First-principles data

1. Pd₂InSb [P2₁/c, No. 14]: SevenNet-l3i5 (machine-learned potential) bulk elastic modulus 96 GPa